Simulation summary

## ordered Mg0.5Zn0.5Sn2O3, neutral Zn-on-Sn antisite (ZnSn) (site 2 of 4) in a sheet, 36-atom cell
DFT-HSE06 results
height between the outermost atoms: 2.665 Å
mean outward shift of the defect site's first shell of neighbours: 0.190 Å
largest shift of a host atom: 0.299 Å